We ran LAK + Landauer transport on the asymmetric 12.7° tilt grain boundary about [110], (-6 6 7)/(-7 7 5) in fcc Cu (remark: the same calculation in r2SCAN missed its lab check; a lower structure may exist; may depend on the cell's size) and found that its specific resistance is 0.138 fΩ m², its mean electron reflection probability (incident from the (-6 6 7) grain) is 13.1 %, its mean electron reflection probability (incident from the (-7 7 5) grain) is 13.5 % and its Landauer conductance per area is 0.9660 ×10¹⁵ S/m².